Computed values

HSE06 hybrid DFT predicts that the Ni3B (100) surface (space group Cmcm) (5.4 Å film) has an electronic DOS in a window of about ±0.2 eV centered on the Fermi energy of 0.415 states/eV per atom.
r2SCAN meta-GGA gives the (100) surface of In2AsSb (space group P4/nmm) (11.3 Å film) an electronic DOS in a window of about ±0.2 eV centered on the Fermi energy of 0.401 states/eV per atom.
vdW-DF-cx predicts that the MnCu2Zn6 (010) surface (space group C2/m) (5.7 Å film) (remark: not the ground state) has an electronic DOS in a window of about ±0.2 eV centered on the Fermi energy of 0.486 states/eV per atom, a spin polarisation near the Fermi level of -26.41 % and a largest local magnetic moment (spin contribution) of 3.800 μ_B.
DFT (PBEsol) predicts that the Ca3Zn2Si4 (010) surface (space group C2/m) (6.1 Å film) (remark: doubtful: the cell's symmetry or starting geometry may have kept it from a lower structure) has an electronic DOS in a window of about ±0.2 eV centered on the Fermi energy of 0.484 states/eV per atom.
DFT (PBEsol) gives a (110) film of Ce4N2Se3 (about 8 Å thick, with S for the outermost Se) an electronic DOS in a window of about ±0.2 eV centered on the Fermi energy of 2.960 states/eV per atom, a spin polarisation near the Fermi level of 87.23 % and a largest local magnetic moment (spin contribution) of 0.756 μ_B.
r2SCAN+rVV10 predicts that the BaPb3 (0001) surface (space group R-3m) (22.9 Å film) has an electronic DOS in a window of about ±0.2 eV centered on the Fermi energy of 0.447 states/eV per atom.
r2SCAN+SOC predicts that the CaIrPtSi2 (100) surface (space group P4/nmm) (4.1 Å film) has an electronic DOS in a window of about ±0.2 eV centered on the Fermi energy of 0.314 states/eV per atom.
v2-sregTM predicts that AlP3 (space group R-3m) has an electronic DOS in a window of about ±0.2 eV centered on the Fermi energy of 0.048 states/eV per atom.
r2SCAN+SOC predicts that the CaMg2Rh (010) surface (space group Pnma) (11.7 Å film) (remark: doubtful) has an electronic DOS in a window of about ±0.2 eV centered on the Fermi energy of 0.453 states/eV per atom.
r2SCAN meta-GGA predicts that the TiPtSi2 (100) surface (space group Pmn2_1) (10.0 Å film) has an electronic DOS in a window of about ±0.2 eV centered on the Fermi energy of 0.445 states/eV per atom.
vdW-DF3-opt2 gives the Sc4InSnC2 (11-20) surface (space group P-6m2) (8.3 Å film) an electronic DOS in a window of about ±0.2 eV centered on the Fermi energy of 0.554 states/eV per atom.
r2SCAN meta-GGA predicts that a (100) film of CaCo2P2 (about 8 Å thick (on the ordered crystal's own axes), with Sr for the outermost Ca) has an electronic DOS in a window of about ±0.2 eV centered on the Fermi energy of 0.714 states/eV per atom.